reduced-density amorphous InGaZnO4 (ρ = 5.24 g cm⁻³), Zn atom (bonded to 4 O at 1.95 to 2.07 Å), defect-free, quenched sample 1 by HSE06 on r²SCAN geometries (remark: such values missed their lab check; a learned potential made the glass; the sign means little, as η is near 1) -> electric quadrupole interaction constant C_Q(⁶⁷Zn) -16.4 MHz